Within LAK on r²SCAN geometries, a Zn atom (bonded to 4 O; to 5 O without the defect; 2.43 Å from the defect) at an O vacancy holding two H (charge 0; as two H on metals; the missing O was bonded to 2 In and 2 Zn; nearest metals In at 2.1 Å, Zn at 2.2 Å, Zn at 2.4 Å, In at 2.8 Å and Zn at 3.0 Å) in In-Zn-O in the amorphous phase (In:Zn at. ratio 1:2) (remark: such values missed their lab check; a learned potential made the glass; includes a lasting rearrangement of the glass) is found to have a quadrupole coupling C_Q of ⁶⁷Zn of 33.6 MHz. A Zn atom (bonded to 4 O at 1.96 to 2.10 Å) in a-In–Ga–Zn–O with cation ratio In:Ga:Zn = 1:1:4 (defect-free, quenched sample 6) was studied in r2SCAN (remark: such values missed their lab check; a learned potential made the glass), where its quadrupole coupling C_Q of ⁶⁷Zn equals 17.6 MHz and its field-gradient asymmetry η equals 0.47.